DFT results

We ran r²SCAN+U+rVV10 on Ni$_3$CoO$_4$ (Pm-3m, cubic) and found that its density is 6.75 g/cm³ and its energy above the lowest-energy combination of other phases is 6 meV per atom.